Q: What does r²SCAN give for Cr6CoRh5 (Immm)?
A: The first-neighbor distance r(Cr–Rh) is 2.59 angstrom and the first-neighbor distance r(Cr–Co) is 2.60 angstrom.

Task: estimate the r2SCAN+rVV10 result for Ag3ReBr7 (Cm).
Answer: first-neighbor distance r(Re–Br) 2.44 angstrom and first-neighbor distance r(Ag–Br) 2.60 angstrom

Task: estimate the r²SCAN result for Sc3Rh2Pt (P4/mmm).
Answer: first-neighbor distance r(Sc–Rh) 2.79 angstrom and first-neighbor distance r(Sc–Pt) 2.82 angstrom

Q: What does r²SCAN give for CaMnGa4 (Pmma)?
A: The first-neighbor distance r(Mn–Ga) is 2.39 angstrom and the first-neighbor distance r(Ca–Mn) is 2.99 angstrom.

Task: estimate the r²SCAN result for Ca14Zn4Al12O35 (F23).
Answer: first-neighbor distance r(Al–O) 1.76 angstrom, first-neighbor distance r(Zn–O) 2.00 angstrom and first-neighbor distance r(Ca–O) 2.27 angstrom

Task: estimate the r2SCAN+rVV10 result for RbLiErCl5 (C2/c).
Answer: first-neighbor distance r(Li–Cl) 2.35 angstrom, first-neighbor distance r(Er–Cl) 2.60 angstrom and first-neighbor distance r(Rb–Cl) 3.21 angstrom

Task: estimate the r²SCAN result for Mg4Pd3Zn (P4/mmm).
Answer: first-neighbor distance r(Mg–Pd) 2.72 angstrom and first-neighbor distance r(Mg–Zn) 2.82 angstrom

Task: estimate the r2SCAN+U result for CaLaMn2O6 (P21/m).
Answer: first-neighbor distance r(Mn–O) 1.93 angstrom, first-neighbor distance r(Ca–O) 2.38 angstrom and first-neighbor distance r(La–O) 2.46 angstrom

Q: What does r²SCAN give for NbNi3Al2 (P4/mmm)?
A: The first-neighbor distance r(Ni–Al) is 2.44 angstrom and the first-neighbor distance r(Nb–Ni) is 2.72 angstrom.

Q: What does r2SCAN+rVV10 give for Tl2CuCdBr5 (Cmc21)?
A: The first-neighbor distance r(Cu–Br) is 2.37 angstrom, the first-neighbor distance r(Cd–Br) is 2.73 angstrom and the first-neighbor distance r(Tl–Br) is 3.20 angstrom.

Q: What does r²SCAN give for Ti4CrCo3 (P4/mmm)?
A: The first-neighbor distance r(Ti–Co) is 2.57 angstrom and the first-neighbor distance r(Ti–Cr) is 2.63 angstrom.

Q: What does r²SCAN give for Y3RhPd2Sn3 (P-62m)?
A: The first-neighbor distance r(Rh–Sn) is 2.75 angstrom, the first-neighbor distance r(Pd–Sn) is 2.87 angstrom and the first-neighbor distance r(Y–Pd) is 3.01 angstrom.

Task: estimate the r2SCAN+rVV10 result for Tl3NpBr7 (Cm).
Answer: first-neighbor distance r(Np–Br) 2.77 angstrom and first-neighbor distance r(Tl–Br) 3.19 angstrom

Task: estimate the r2SCAN+U result for Ca2HoUO6 (R3).
Answer: first-neighbor distance r(U–O) 2.15 angstrom, first-neighbor distance r(Ho–O) 2.22 angstrom and first-neighbor distance r(Ca–O) 2.32 angstrom

Task: estimate the r²SCAN result for BaRh6Ga12 (R-3m).
Answer: first-neighbor distance r(Rh–Ga) 2.48 angstrom and first-neighbor distance r(Ba–Ga) 3.35 angstrom

Q: What does r²SCAN give for BaCuInS3 (Cmcm)?
A: The first-neighbor distance r(Cu–S) is 2.34 angstrom, the first-neighbor distance r(In–S) is 2.67 angstrom and the first-neighbor distance r(Ba–S) is 3.13 angstrom.

Q: What does r²SCAN give for Na2Ge2S5 (Cmcm)?
A: The first-neighbor distance r(Ge–S) is 2.13 angstrom and the first-neighbor distance r(Na–S) is 2.89 angstrom.

Task: estimate the r²SCAN result for MgHf2O5 (Cmcm).
Answer: first-neighbor distance r(Hf–O) 1.97 angstrom and first-neighbor distance r(Mg–O) 2.00 angstrom

Q: What does r²SCAN give for SrPt2Be2 (Fddd)?
A: The first-neighbor distance r(Pt–Be) is 2.26 angstrom and the first-neighbor distance r(Sr–Be) is 3.18 angstrom.

Task: estimate the r²SCAN result for YMg4Ag (Pmma).
Answer: first-neighbor distance r(Mg–Ag) 2.70 angstrom and first-neighbor distance r(Y–Ag) 3.07 angstrom

Task: estimate the r2SCAN+rVV10 result for C8H12I2Se (C2/c).
Answer: first-neighbor distance r(C–H) 1.09 angstrom, first-neighbor distance r(C–Se) 1.98 angstrom and first-neighbor distance r(C–I) 2.24 angstrom

Q: What does r²SCAN give for Heusler DyAg2In?
A: The first-neighbor distance r(Ag–In) is 3.00 angstrom and the first-neighbor distance r(Dy–Ag) is 3.00 angstrom.

Task: estimate the r2SCAN+rVV10 result for Tl3IBr4 (Pmmn).
Answer: first-neighbor distance r(I–Br) 2.72 angstrom and first-neighbor distance r(Tl–Br) 3.02 angstrom

Q: What does r²SCAN give for BaCdPH (R-3m)?
A: The first-neighbor distance r(Cd–H) is 1.93 angstrom, the first-neighbor distance r(Cd–P) is 2.66 angstrom, the first-neighbor distance r(Ba–H) is 2.69 angstrom and the first-neighbor distance r(Ba–P) is 3.29 angstrom.